Calculated properties

Ta2Cr4Zn3N3 [C2/c, No. 15] was studied in DFT (r2SCAN), where its mean Bader basin volume (Ta) equals 15.1 Å³, its mean Bader basin volume (Cr) equals 9.7 Å³, its mean Bader basin volume (Zn) equals 14.1 Å³ and its mean Bader basin volume (N) equals 9.3 Å³.
Within DFT (r2SCAN), Y11Ni4In9 [Cmmm, No. 65] is found to have a resistivity times mean free path along worst axis of 64.6 ×10⁻¹⁶ Ω m².
Within DFT (r2SCAN), Ni6B2As [Immm, No. 71] is found to have a unscreened plasma energy of free electrons of 3.39 eV, a least unscreened plasma energy over polarisations of 3.05 eV, a lowest plasmon of 21.63 eV, a plasmonic quality −ε1/ε2 at 633 nm of 0.24, a sunlight absorbed by an opaque piece of 39 % and a daylight through a 10 nm film of 27 %.
Within r2SCAN+rVV10, C6H12N2S4 [C2/m, No. 12] is found to have an electron density of states mass of 1.0 m_e, an effective density of conduction states at 300 K of 2.5e+19 per cm³, a distance to the next conduction band of 1.53 eV, a hole mass of 1.9 m_e, a hole density of states mass of 1.9 m_e and an effective density of valence states at 300 K of 6.8e+19 per cm³.
Within r2SCAN+rVV10 shifted to the HSE06 gap, TlTaSBr4 [C2] is found to have an onset of direct absorption at 1 per μm of 2.99 eV, a theoretical onset above band gap of 0.16 eV, an onset of direct absorption at 10 per μm of 3.56 eV, a direct absorption at 589 nm of 0.00 per μm and an efficiency of an ideal solar cell 0.5 μm thick by direct absorption of 4.2 %.
Within DFT (r2SCAN), ZrTiCSe [P63mc] is found to have a unscreened plasma energy of free electrons of 2.73 eV, a least unscreened plasma energy over polarisations of 2.23 eV, a lowest plasmon of 20.67 eV, a sunlight absorbed by an opaque piece of 49 %, a daylight through a 10 nm film of 41 % and a width of hyperbolic range of 0.00 eV.
Mg3Ir2P2 [Cmcm, No. 63] was studied in DFT (r2SCAN), where its electrons per atom (filled shells, Ir 5d) equals 8.3, its band centre from the Fermi level (filled shells, Ir 5d) equals -3.11 eV, its electrons per atom (filled shells, P 3p) equals 4.1 and its band centre from the Fermi level (filled shells, P 3p) equals -4.65 eV.
Y2Pd2B2CN [P4mm, No. 99] was studied in DFT (r2SCAN), where its mean Bader basin volume (Y) equals 13.8 Å³, its mean Bader basin volume (Pd) equals 16.4 Å³, its mean Bader basin volume (B) equals 5.9 Å³, its mean Bader basin volume (C) equals 18.1 Å³ and its mean Bader basin volume (N) equals 15.8 Å³.